| Compound | Symmetry | System | Method | Remark | Result |
|---|---|---|---|---|---|
| MoSi2 | I4/mmm | free-standing 2.27 nm thick (110) film, 10 atomic layers | PBEsol on rescaled r²SCAN geometries | this method missed its lab check on elements' work functions | workfunction ϕ 4.22 eV |
| wurtzite Al0.86Sc0.14N(0001) thin-film capacitor with its top and bottom Al(111) electrodes shorted together | - | thickness 8 cation layers, zigzag-chain ordering of the minority cation, fcc-Al strained to the film's in-plane lattice, single domain, abrupt interfaces, P pointing from the first layer to the last | r²SCAN+rVV10 | not checked against measurements; an electrode reconstructed | average Bader charge of the cations in cation plane 7 2.32 e; average Bader charge of the cations in cation plane 8 2.09 e |
| the reaction N2H4* → 2 NH2* on Rh(111) precovered with 11.9 F per nm² | - | 1.01 nm² cell | harmonic transition-state theory on r²SCAN+rVV10//rev-vdW-DF2 | the same calculation in rev-vdW-DF2 missed its lab check on clean surfaces' barriers; any barrier to entering the layer is left out; the slab's lower magnetic state isn't used | log10(s_r) at 300 °C, with s_r the reactive sticking coefficient without blocking by the layer 0.0 |
| amorphous oxide of In and Ga in the atomic ratio 3:1 | - | O atom (bonded to 4 In; 2.98 Å from the defect) at interstitial H (charge -1; as a hydroxyl; nearest metals In at 2.5 Å, Ga at 2.7 Å, In at 2.8 Å, In at 2.8 Å and In at 3.1 Å) | HSE06 on r²SCAN geometries | such values missed their lab check; a learned potential made the glass; metals trap two of the electrons, and in HSE06 such forms are almost never as stable as charge +1 | electric quadrupole coupling constant C_Q of the O-17 nucleus 2.72 MHz |